First-principles data

MgZn4SSe4 (space group R3m, #160), under 1.5 GPa
functional: DFT (r2SCAN)
(V − V_0)/V_0: -2.224 %

Ba2CuZn (space group R3m), at 4.5 GPa
functional: DFT (r2SCAN)
(V − V_0)/V_0: -26.99 %